Computed values

formula & system & method & remark & defect-induced ΔE$_B$(Ge 2p) (initial state, one atom 4.1 Å from the defect center, higher of 2 distinct values there) [eV] & defect-induced initial-state Ge 2p core-level shift for one atom 4.2 Å from the defect center [eV] \\
\hline
GeO$_2$/Ge(001) structure after nitridation & Ge dangling bond (backed by three Ge) (charge -1; 0.5 Å into the Ge from the interface; nearest its centre are Ge at 0.0 Å, Ge at 2.5 Å and Ge at 2.5 Å) in a stack & PBEsol on HSE06 geometries & atoms' shifts narrowly missed their lab check; one small model of the interface & -0.25 & -0.29 \\